Task: estimate the DFT (LDA) result for NiAs-type nickel bismuthide (+1% uniaxial strain parallel to [0001]).
Answer: wavenumber of the lowest-lying optical phonon at the Brillouin zone centre (negative if imaginary) 97.53 cm^-1

Q: What does SevenNet-l3i5 (machine-learned potential) give for Hf2Ti2Si3Ge [Pm]?
A: The wavenumber of the lowest-lying optical phonon at the Brillouin zone centre (negative if imaginary) is 99.52 cm^-1.

Task: estimate the PET-MAD-S 1.6 (machine-learned potential) result for Hf3Zr4C2N5 [I4mm].
Answer: wavenumber of the lowest-lying optical phonon at the Brillouin zone centre (negative if imaginary) 61.74 cm^-1

Task: estimate the PET-OMat-S (machine-learned potential) result for Ga3AlN2P2 [P3m1].
Answer: wavenumber of the lowest-lying optical phonon at the Brillouin zone centre (negative if imaginary) 62.50 cm^-1

Task: estimate the PET-MAD-S 1.6 (machine-learned potential) result for LaPd2Ge2 [I4/mmm].
Answer: wavenumber of the lowest-lying optical phonon at the Brillouin zone centre (negative if imaginary) 66.59 cm^-1

Task: estimate the optB88-vdW result for SnHgSeTe [R3m].
Answer: wavenumber of the lowest-lying optical phonon at the Brillouin zone centre (negative if imaginary) 54.81 cm^-1

Q: What does DFT (PBEsol) give for GaAl2N2As [P3m1]?
A: The wavenumber of the lowest-lying optical phonon at the Brillouin zone centre (negative if imaginary) is 68.94 cm^-1.

Task: estimate the GFN1-xTB (tight binding) result for a 2D sheet of MoSSe.
Answer: wavenumber of the lowest-lying optical phonon at the Brillouin zone centre (negative if imaginary) 102.0 cm^-1

Task: estimate the PET-MAD-S 1.6 (machine-learned potential) result for TlInNP [R3m].
Answer: wavenumber of the lowest-lying optical phonon at the Brillouin zone centre (negative if imaginary) 51.41 cm^-1

Task: estimate the Stillinger-Weber (force field) result for a 2D sheet of MoTe2 (molybdenum(IV) telluride).
Answer: wavenumber of the lowest-lying optical phonon at the Brillouin zone centre (negative if imaginary) 116.8 cm^-1

Q: What does GFN1-xTB (tight binding) give for V2CN [P4/mmm] (-2.4% biaxial strain in the (110) plane, other dimensions held)?
A: The wavenumber of the lowest-lying optical phonon at the Brillouin zone centre (negative if imaginary) is 130.7 cm^-1.

Task: estimate the PET-MAD-S 1.6 (machine-learned potential) result for rock-salt titanium mononitride [Fm-3m] (ε_biax = +3% in the (001) plane, all other strains zero).
Answer: wavenumber of the lowest-lying optical phonon at the Brillouin zone centre (negative if imaginary) 453.2 cm^-1